1. (101) surface of α-cristobalite SiO₂ with a single-silanol density of 4.9 nm⁻², etch step (*O)3Si(OH) + H2O(g) → (*O)2Si(OH)2 + *OH (H2O breaking the Si-O back bond, with a neighbouring group of the surface as the proton's relay), simulation box with 1.63 nm² in-plane area: HSE06-D3(BJ)//r2SCAN+rVV10 with a ωB97M-V cluster correction (remark: not checked against measurements) binding energy of the reactant to the surface (negative if bound) -0.70 eV, relative energy of the product (separated reactants = 0) 0.60 eV